- NaF2 (Immm): r2SCAN meta-GGA computed Eg^dir 2.32 eV